Simulation summary

Crystal; Symmetry; System; Method; Remark; Result; expt.
CuAl5O8; Pmna; -; MACE-MPA-0 (machine-learned potential); -; "polycrystalline shear modulus in the Voigt-Reuss-Hill approximation 87.90 GPa; Young's modulus E in the Hill approximation 230.8 GPa; frequency of the highest optical mode at Γ in the computed cell 736.9 cm^-1"; -
PbAl2SnO6; R3; P substituting for O (site 1 of 2), 8.33% P; rSCAN; -; "total spin magnetic moment of the cell 1 μ_B; largest single-site spin moment (m_max) 0.318 μ_B"; -
tetragonal Nb₃Ta₂CN₄; I4/mmm, #139; (110) surface plane, 4.4 Å film; PET-OMat-S (machine-learned potential); -; specific surface energy 1.1 J/m^2; -
trigonal Si₂CGe; P3m1, #156; point defect Ga_Si (next to 4 C), 25% Ga; LDA (VWN); -; density of states within about 0.4 eV of the Fermi energy 0.140 states/eV per atom; -
alpha-germanium telluride; -; -; SCAN; doubtful: the k-points may have missed a band edge, or a crossing of bands; theoretical VBM–CBM gap 0.7 eV; optical gap = 0.8 eV (crystalline, approximate absorption edge, probably Burstein-shifted above the true gap)
tetragonal GeSi₅N₈; I4̄, #82; point defect B_Si (site 2 of 2), 1 in 20; DFT (r2SCAN); -; "total spin magnetic moment of the cell 1 μ_B; largest single-site spin moment (m_max) 0.068 μ_B"; -
L10 PdNi; -; -; DFT (PBE); -; net magnetization 0.5 Bohr magnetons per atom; -
orthorhombic Nb₂TaGe₆; C222, #21; -; DFT (PBE); -; atomic volume 16 Å3/atom; -
trigonal GaIn₅P₆; P3m1, #156; neutral point defect Gaᵢ, 36-atom cell, from the pure elements; SevenNet-l3i5 (machine-learned potential); -; energy of formation 2.0 eV; -
Li3PS4; I-42m; (100) surface, 5.5 Å film; DFT (r2SCAN); -; VBM depth below vacuum 5.9 eV; -
tetragonal Ga₂CdGeN₄; I4̄, #82; point defect Ag_Cd, under +1.5% of biaxial strain in the (001) plane, 1 in 4; AM05; doubtful: it includes the strain energy of another functional's geometry; ΔE_sub 2.3 eV; -
alpha-tantalum; -; -; WC; -; density of states within about 0.4 eV of the Fermi energy 1.262 states/eV per atom; -
orthorhombic GaSc₂N₃; Immm, #71; (010) surface plane, 4.5 Å film; DFT (PBE); -; "mean nearest-neighbor separation 2.141 angstrom; slab thickness between the outermost nuclei 2.550 angstrom; minimum nearest-neighbour distance 2.118 angstrom"; -
monoclinic Ta₂AsP; Pc, #7; -; r2SCAN+D3(BJ); -; "polycrystalline shear modulus in the Voigt-Reuss-Hill approximation 123.2 GPa; Young's modulus E in the Hill approximation 308.4 GPa; mixing energy relative to TaAs and TaP in the I41md structure 18.47 meV atom⁻¹; VRH Poisson's ratio 0.252; longitudinal sound speed in the polycrystalline material 5.583 km s⁻¹; transverse elastic wave velocity in the polycrystal 3.216 km s⁻¹"; -
tetragonal AlPO₄ (aluminum phosphate); I4̄, #82; point defect Ge_P, 1 in 5; DFT (PBEsol); -; "total spin magnetic moment of the cell 1 μ_B; largest single-site spin moment (m_max) 0.153 μ_B"; -
Ga₂Al₄Te₃Se₃; -; 2D slab; HSEsol; doubtful; VBM depth below vacuum 5.8 eV; -